Calculated properties

the reaction Co(EtCp)* → Co* + (EtCp)* on Co(0001) by r2SCAN+rVV10//rev-vdW-DF2 (remark: the same calculation in rev-vdW-DF2 missed its lab check; the saddle has no imaginary mode on a rigid slab) → activation energy (E_a) relative to the adsorbed reactant state 0.68 eV